SiAs2O5 [Cmc21, #36] / r²SCAN / average volume per atom: 16.0 Å³/atom
LiNO3 [R-3c, #167] / r²SCAN / average volume per atom: 9.4 Å³/atom